According to HISS, P on Si's site with added H near the interface of nitrided SiO2 on the polar faces of 4H-SiC (interface 1 of nitrided SiO$_{2}$ on Si-face 4H-SiC (0001), 3.3 Å into the 4H-SiC) (remark: one site in one model; the passivant doesn't stay bonded at the defect; the same calculation in HSE06 missed its lab check) has a transition level above valence band of 4H-SiC (+1/0) of 1.85 eV.